When Fe₂TeO₅ [P2₁] is calculated with r2SCAN+rVV10, the formation energy from the elements is -1.39 eV per atom. We ran GGA-PBEsol on Li₂GeVO₅ [P4/nmm] and found that its computed energy band gap is 0.63 eV. We ran HSE06+D3 on Na₂Mg(SO₃)₂·2H₂O [P1̄] and found that its computed energy band gap is 6.62 eV. We ran HSE06 hybrid DFT on AcSn₂Br₇ [Pmn2₁] and found that its computed energy band gap is 3.23 eV. We ran r2SCAN meta-GGA on RbYO₂ [P6₃/mmc] and found that its formation energy from the elements is -2.96 eV per atom. When Th₃Pt₄Sb₄ [I4̄2m] is calculated with HSE06 hybrid DFT, the computed energy band gap is 0.89 eV. We ran HSE06 hybrid DFT on alpha-ruthenium tetraphosphide [P2₁/c] and found that its computed direct gap Eg^dir is 1.61 eV. In the lab, it shows a band gap of 0.38 eV (r, CdP4 type, powder, 300 to 500 K, thermal gap, twice the resistivity activation energy, resistivity vs temperature). We ran r2SCAN meta-GGA on ZrIr₂H₇ [C2] and found that its cell volume per atom is 10.2 Å³ per atom. When BaInSn [Imm2] is calculated with r2SCAN meta-GGA, the total magnetic moment per atom is 0.00 Bohr magnetons per atom. We ran r2SCAN meta-GGA on Rh3Ga [Pm-3m] and found that its K0 is 238 GPa. When Tl₂PdSe₂ [Pbam] is calculated with r2SCAN meta-GGA, the formation energy from the elements is -0.45 eV per atom. We ran GGA-PBEsol on sodium thioantimonite [R3m] and found that its cell volume per atom is 25.7 Å³ per atom.